[DFT-PBE] Mg4ZrSnSi2N8 (P1): reciprocal of the direction-averaged inverse hole effective mass = 2.132 m_e
[optB88-vdW] Ca3P2As4Cl4 (P3m1, no. 156) (remark: doubtful): electronic density of states near the Fermi level (within about 0.4 eV) = 0.421 states/eV per atom
[PET-OMAD-S (machine-learned potential)] GaAl2NAs2 (P3m1, no. 156): volume = 18.2 Å³/atom
[DFT-PBEsol] Li2AgTaO4 (P-6m2): ΔHf = -1.66 eV atom⁻¹